- (100) TiZr$_2$N surface in Immm, 8.2 Å thick layer: LDA electronic DOS in a window of about ±0.2 eV centered on the Fermi energy 0.997 states/eV per atom
- (110) BiLi surface in P4/mmm, 16.5 Å thick layer: optB86b-vdW electronic DOS in a window of about ±0.2 eV centered on the Fermi energy 0.297 states/eV per atom
- (010) orthorhombic SnTi$_3$ surface, 5.2 Å thick layer: PBEsol electronic DOS in a window of about ±0.2 eV centered on the Fermi energy 1.844 states/eV per atom
- (001) AgMg$_2$Sr surface in Cmcm, 8.4 Å thick layer: r2SCAN electronic DOS in a window of about ±0.2 eV centered on the Fermi energy 0.524 states/eV per atom
- Al$_6$PdLa$_2$, film, in (10$\bar{1}$0) orientation,, ~10 Å thick, indexed on the ordered crystal's axes, outermost Al replaced by In: optB88-vdW electronic DOS in a window of about ±0.2 eV centered on the Fermi energy 0.485 states/eV per atom
- (0001) Zr$_3$NO surface in R$\bar{3}$, 10.4 Å thick layer: r2SCAN electronic DOS in a window of about ±0.2 eV centered on the Fermi energy 0.590 states/eV per atom
- Sn$_2$Co, film, in (100) orientation,, approx. thickness 13 Å, Sc instead of the outermost Sn: LDA electronic DOS in a window of about ±0.2 eV centered on the Fermi energy 0.582 states/eV per atom
- Zr2PtGe2 in P4/mbm: optB88-vdW electronic DOS in a window of about ±0.2 eV centered on the Fermi energy 0.509 states/eV per atom
- TaW2S4Se2 in Cm, sheet, 2 layers: r²SCAN+D3(BJ) electronic DOS in a window of about ±0.2 eV centered on the Fermi energy 0.331 states/eV per atom
- Cu7Al6 in R-3m, (10-11) surface, 8.3 Å film: SOGGA electronic DOS in a window of about ±0.2 eV centered on the Fermi energy 0.348 states/eV per atom
- (010) SnAu$_3$Ag surface in C2/c, 14.8 Å thick layer: optB88-vdW electronic DOS in a window of about ±0.2 eV centered on the Fermi energy 0.278 states/eV per atom
- (11$\bar{2}$0) CuAu$_3$ surface in R$\bar{3}$m, 5.7 Å thick layer: PBEsol (remark: doubtful) electronic DOS in a window of about ±0.2 eV centered on the Fermi energy 0.301 states/eV per atom
- Al$_4$Ru$_5$Cr in P4/mmm: r2SCAN electronic DOS in a window of about ±0.2 eV centered on the Fermi energy 0.678 states/eV per atom, spin polarization ratio near the Fermi energy 19.14 %, largest single-site spin moment (m$_{max}$) 1.911 μ_B
- ZnZr$_2$Y in P4mm: PBEsol electronic DOS in a window of about ±0.2 eV centered on the Fermi energy 1.062 states/eV per atom, mean Fermi velocity ⟨v$_F$⟩ 2.369 10⁵ m/s, shear modulus (VRH average) 34.31 GPa, polycrystalline Young's modulus (Hill) 89.81 GPa, C11 115.6 GPa, C12 51.42 GPa
- (110) Ta$_3$Zr$_2$C$_5$ surface in I4/mmm, 9.1 Å thick layer: r2SCAN electronic DOS in a window of about ±0.2 eV centered on the Fermi energy 0.225 states/eV per atom
- CoMn in P$\bar{3}$m1: HISS electronic DOS in a window of about ±0.2 eV centered on the Fermi energy 0.508 states/eV per atom, mean Fermi velocity ⟨v$_F$⟩ 5.604 10⁵ m/s